{"compound": "Ge3As2Te6", "space_group": "R-3m", "system": "no spin", "method": "r²SCAN+rVV10", "formation enthalpy [eV/atom]": -0.02}
{"compound": "Sr16GeV7O32", "space_group": "P-1", "method": "r²SCAN+U", "formation enthalpy [eV/atom]": -2.98}
{"compound": "Cu5Zn8", "space_group": "I-43m", "experimental value": "formation enthalpy -0.126 eV/atom (298 K)", "method": "DFT (PBEsol)", "formation enthalpy [eV/atom]": -0.12}
{"compound": "LaIn3", "space_group": "Pm-3m", "experimental value": "formation enthalpy -49.94 kcal/mol (AuCu3 type, 298 K, DTA)", "method": "r2SCAN meta-GGA", "formation enthalpy [eV/atom]": -0.59}
{"compound": "zinc thiogallate (ZnGa2S4)", "space_group": "P-42m", "method": "r²SCAN+rVV10", "formation enthalpy [eV/atom]": -0.88}
{"compound": "TaPt12Sn3", "space_group": "P4/mmm", "method": "r2SCAN meta-GGA", "formation enthalpy [eV/atom]": -0.48}
{"compound": "full-Heusler Mn2VSi", "method": "r2SCAN meta-GGA", "formation enthalpy [eV/atom]": -0.40}
{"compound": "Ta2Te", "space_group": "P4/nmm", "method": "vdW-DF-cx", "formation enthalpy [eV/atom]": -0.22}